Calculated properties

Crystal	Theory	Hole barrier from SrN2O6 into CdZnTe2 [eV]	Electron barrier from CdZnTe2 into SrN2O6 [eV]
SrN2O6(110)/CdZnTe2(100) [zincblende (110)] heterojunction	r2SCAN+rVV10 with HSE06 band edges	-3.92	0.333